First-principles data

GAM run on Sr2Ni4GeSi (P-3m1), (10-10) surface, 7.0 Å film finished: theoretical electronic band gap = 0.00 eV
HSE06+D3(BJ) run on ScSbS3 (P21/m) finished: theoretical electronic band gap = 1.30 eV